HISS+SOC run on CuAl7 (#12) finished: calculated VBM–CBM gap = 0.00 eV
AM05+U run on Mg3Mn3Se4Te2 (#156), +3% biaxial strain in the (0001) plane (remark: not the ground state) finished: largest local magnetic moment (spin contribution) = 4.593 μB
HSE run on W3Ga (#223) finished: D(E) averaged from about 0.2 eV below to about 0.2 eV above EF = 0.289 states/eV per atom
r²SCAN run on Be2Zn2STe3 (#25) finished: cell volume per atom = 23.2 Å^3/atom
PET-OMat-S (machine-learned potential) run on V2Nb3N5 (P-6m2) finished: Voigt–Reuss–Hill shear modulus = 212.3 GPa, E_VRH = 522.6 GPa, c11 = 599.9 GPa, c12 = 169.6 GPa, c13 = 157.4 GPa, c33 = 754.4 GPa
GGA-PBEsol run on Ru4RhAg (P-6m2) finished: calculated VBM–CBM gap = 0.00 eV
HSE12s run on Sc6AlN7 (#71), +1.6% biaxial strain in the (001) plane finished: calculated VBM–CBM gap = 1.29 eV
r²SCAN run on Na3InI2Cl4 (#2), +1% biaxial strain in the (001) plane finished: cell volume per atom = 29.9 Å^3/atom